Calculated properties

Calculations on Ni2BiBr in P-6m2 (under 10 GPa pressure) with SevenNet-l3i5 (machine-learned potential) yield a volume of 17 Å3/atom. Calculations on MoW3Te8 in Imm2 with rev-vdW-DF2 (remark: doubtful) yield an orientationally averaged effective hole mass (harmonic average) of 0.525 m_0.